According to DFT (PBEsol), hexagonal Y2CN2O2 (P63/mmc) (under uniaxial strain of +2.25% in the [0001] direction) has a lowest ω_opt(Γ) (< 0 if imaginary) of 31.14 cm⁻¹, a ⟨ε_∞⟩ of 4.122, a static refractive index n(0) averaged over directions of 2.030 and a birefringence Δn (n_e − n_o) of 0.313. According to DFT (PBEsol), orthorhombic GaAl2P2N (Imm2) (remark: doubtful) has a static dielectric constant of 13.7. At the DFT (PBEsol) level, tetragonal rubidium beryllium arsenide (RbBe4As3) (P4/mmm) shows an electron effective mass of 0.37 m₀. At the GAM level, orthorhombic V2Al intermetallic (Cmcm) shows an electronic DOS in a window of about ±0.2 eV centered on the Fermi energy of 0.936 states/eV per atom. At the DFT (PBEsol) level, tetragonal palladium monosilicide (P4/nmm) (remark: without LO-TO splitting) shows a highest phonon wavenumber at q = 0 (without LO–TO splitting) of 360 cm⁻¹. At the SevenNet-0 (machine-learned potential) level, tetragonal InAl2NAs2 (I-4m2) shows a lowest ω_opt(Γ) (< 0 if imaginary) of 55.76 cm⁻¹. At the DFT (PBEsol) level, trigonal cesium potassium hafnium fluoride (CsKHfF6) (P312) shows an incompressibility of 16 GPa. At the HSE12s level, Sc6TaNbO2 (Fm-3m) shows a lowest ω_opt(Γ) (< 0 if imaginary) of 17.52 cm⁻¹. At the DFT (PBEsol) level, tetragonal Au5Pt intermetallic (P4/mmm) shows an electronic DOS in a window of about ±0.2 eV centered on the Fermi energy of 0.349 states/eV per atom. At the BEEF-vdW level, hexagonal Ca3Al intermetallic (P-6m2) shows a computed band gap of 0.00 eV. At the optB88-vdW level, tetragonal BaAl4GeSi2 (P4/mmm) shows an atomic volume of 22.2 Å³/atom. At the hybrid DFT (HSE06) level, orthorhombic ordered Sn0.25Si0.75O2 (Cmmm) (same cell size and shape as GeSi3O8) shows a computed E_g^dir of 6.698 eV. At the hybrid DFT (HSE06) level, tetragonal ZrTiGe2Sb2 (P4mm) shows an atomic volume of 19.7 Å³/atom. At the DFT (PBEsol) level, rhombohedral ordered PbGe0.75Sn0.25 (R3m) (remark: without LO-TO splitting) shows a highest phonon wavenumber at q = 0 (without LO–TO splitting) of 226 cm⁻¹. According to DFT (r2SCAN), CaCuF6 (R-3) (-0.8% biaxial strain in the (0001) plane) (remark: without LO-TO splitting) has a highest phonon wavenumber at q = 0 (without LO–TO splitting) of 573 cm⁻¹. At the hybrid DFT (HSE06) level, tetragonal LaScGa2 intermetallic (P4/mmm) (under uniaxial strain of -1% in the [001] direction) shows a computed band gap of 0.00 eV. At the DFT-LDA level, monoclinic rubidium gold copper selenide (Rb2AuCuSe2) (C2/m) shows an enthalpy of formation of -0.67 eV atom⁻¹. At the DFT-LDA level, rhombohedral cesium thallium oxide (CsTlO2) (R-3m) ((0001) in-plane biaxial strain of -1.5%) shows a lowest ω_opt(Γ) (< 0 if imaginary) of 53.79 cm⁻¹, a ⟨ε_∞⟩ of 5.518 and a static refractive index n(0) averaged over directions of 2.349. At the DFT (r2SCAN) level, orthorhombic TiNbNi intermetallic (Fmmm) shows an atomic volume of 15.1 Å³/atom. At the hybrid DFT (HSE06) level, rhombohedral Ga4AlAsBi4 (R3m) shows a computed band gap of 0.00 eV. According to DFT (PBEsol), monoclinic MgCd5S4Se2 (Cm) has a hole effective mass m_h* harmonically averaged over directions of 0.339 m₀, a modulus of rigidity (Hill average) of 16.31 GPa, a Young's modulus E in the Hill approximation of 44.67 GPa, a maximum phonon frequency at Γ (simulation cell) of 328.6 cm⁻¹, a VRH Poisson's ratio of 0.369 and a longitudinal sound velocity v_l (polycrystalline) of 4.073 km s⁻¹. At the hybrid DFT (HSE06) level, Li3ClI2 (Imm2) (-0.75% biaxial strain in the (001) plane) shows a computed E_g^dir of 5.247 eV. At the DFT (PBEsol) level, cubic Ba3NF3 (Pm-3m) (remark: without LO-TO splitting) shows a highest phonon wavenumber at q = 0 (without LO–TO splitting) of 172 cm⁻¹. According to DFT (PBEsol), rhombohedral Ga2AlBN4 (R3m) has a static dielectric constant of 12.1.